DFT results

formula; space group; system; theory; result
Sc3In2N5; I4/mmm; (110) surface, 4.5 Å film; PBEsol; VBM depth below vacuum 4.08 eV
MoB4; Immm, #71; (110) facet, slab thickness = 5.1 Å; PBE; vacuum work function 4.91 eV